First-principles data

[LDA] monoclinic WAs2O7 (P2_1/c), +2.4% equibiaxial strain in (010): energy relative to the unstrained structure = 4.797 meV per atom, average in-plane stress (σxx + σyy)/2 (tensile > 0) = 2.335 GPa
[PBE+D3(BJ)] 2H-WSe2, (0001) plane strained biaxially by +3%, remaining dimensions unchanged: energy relative to the unstrained structure = 24.58 meV per atom, average in-plane stress (σxx + σyy)/2 (tensile > 0) = 6.299 GPa
[PBEsol] trigonal ordered Mg0.25Zn0.75O (P3m1), under uniaxial strain of +3% in the [0001] direction: energy relative to the unstrained structure = 4.448 meV per atom, stress along the uniaxial loading direction (positive for tension) = 4.333 GPa
[r²SCAN] cubic TiSiO4 (F-43m), strained +1.2% in shear between [110] and [001] (remark: doubtful: it includes the strain energy of another functional's geometry): energy relative to the unstrained structure = 0.376 meV per atom